Computed values

r²SCAN+rVV10 gives trigonal Al₃GaP₄ [#156] a volume of 20.4 Å³ per atom.